Computed values

Q: What does r2SCAN+rVV10 give for B3O4Cl in P21?
A: The net spin moment is 0.00 Bohr magnetons per atom.

Task: estimate the r2SCAN+U, with Eu²⁺ and U = 5 eV result for Cs2Eu2OTe2 in I4/mmm.
Answer: energy position of the first unoccupied 4f state from r²SCAN+U 10.9 eV and r2SCAN+U energy of the highest occupied 4f state 0.6 eV

Task: estimate the r2SCAN meta-GGA result for AlB2-type ScB2 in P6/mmm.
Answer: net spin moment 0.00 Bohr magnetons per atom

Q: What does r2SCAN+rVV10 give for Cd(NH2)I in Pmm2?
A: The theoretical monolayer E_g,dir − E_g is 0.09 eV, the IP of the freestanding monolayer is 4.63 eV, the vacuum level difference across the freestanding monolayer is 2.54 eV, the theoretical ΔE_g (free-standing 1L − bulk) is -0.30 eV and the areal magnetization of an isolated monolayer is 0 μB per nm².

Q: What does DFT (PBE) give for the barium calcium thulium oxide BaCaTm2O5 in Cmcm (remark: 4f moments left out)?
A: The net spin moment is 0.00 Bohr magnetons per atom.

Q: What does r2SCAN meta-GGA give for the hafnium titanium phosphide HfTi4P5 in R-3m?
A: The net spin moment is 0.00 Bohr magnetons per atom.

Q: What does DFT (PBE) give for Heusler Ni2NbGa?
A: The bulk modulus is 184 GPa.

Task: estimate the r2SCAN+U result for the cobalt manganese fluoride CoMnF6 in P-1.
Answer: theoretical smallest valence-to-conduction band separation at the same k-point 1.23 eV